Simulation summary

DFT (PBEsol) gives InB4NAs4 (R3m) (biaxially strained by -1.2% in the (10-10) plane) a softest optical mode frequency at q = 0 (negative if unstable) of 62.13 1/cm.

hybrid DFT (HSE06) predicts that PdRhAs (P4/nmm) has a softest optical mode frequency at q = 0 (negative if unstable) of 57.37 1/cm.

DFT (PBEsol) predicts that TaTi3Mo4 (Pmm2) has a softest optical mode frequency at q = 0 (negative if unstable) of 96.81 1/cm.

MACE-MPA-0 (machine-learned potential) gives CrHf2N3 (Immm) (biaxially strained by -1.5% in the (001) plane) a softest optical mode frequency at q = 0 (negative if unstable) of 110.7 1/cm.